With LAK, we obtain for Ba2ZrTaO6 (Fm-3m) (remark: doubtful: it includes the strain energy of another functional's geometry) a ΔE_mix vs. Pm-3m BaTaO3 and Pm-3m BaZrO3 of -8.572 meV per atom.